When ordered CsSnBr₁.₅I₁.₅ (space group Pmmm, no. 47) is calculated with DFT (PBE), the longest center-to-vertex distance in the Cs coordination polyhedron is 4.509 Å. When AlO₆Y₃ (space group Cm, no. 8) (-2.4% biaxial strain in the (001) plane) is calculated with DFT (PBE), the calculated minimum direct band gap is 4.150 eV. When CuGaSSe (space group I212121) is calculated with DFT (PBE), the volume per atom is 21.1 Å^3/atom. As measured, CdO3Sn (perovskite type, Pnma) has a density of 7.615 g/cm³ (X-ray cell volume). When CdO₃Sn (space group C2/m, no. 12) is calculated with r2SCAN meta-GGA, the unit-cell parameter a is 12.27 Å, the unit-cell parameter b is 3.264 Å, the unit cell dimension c is 6.767 Å, the ρ is 6.933 g/cm3, the average nearest-neighbor distance is 2.070 Å and the conventional-cell β is 99.24 deg. When ordered CdSe₀.₅Te₀.₅ (space group R3m, no. 160) is calculated with Stillinger-Weber (force field), the volume per atom is 30.7 Å^3/atom. When CaCo₂O₄ (space group Fd3̄m, no. 227) is calculated with r2SCAN meta-GGA, the calculated minimum direct band gap is 1.819 eV. We ran DFT (PBE) on AgCoFePb (space group F4̄3m, no. 216) (on the lattice of FeCoCuPb) (remark: doubtful) and found that its N(E) within ~0.2 eV of E_F is 0.458 states/eV per atom and its near-E_F spin polarization is -16.57 %. When Au5HBr4 (space group I4/mmm) is calculated with DFT-LDA, the E_form is -0.07 eV atom⁻¹.